First-principles data

With AM05, we obtain for tetragonal CaSr2BaO4 (P4/mmm) (remark: doubtful: it includes the strain energy of another functional's geometry) an E<sub>mix</sub> (ref. BaSr<sub>3</sub>O<sub>4</sub> and BaCa<sub>3</sub>O<sub>4</sub>, both Pm-3m) of 14.45 meV/atom.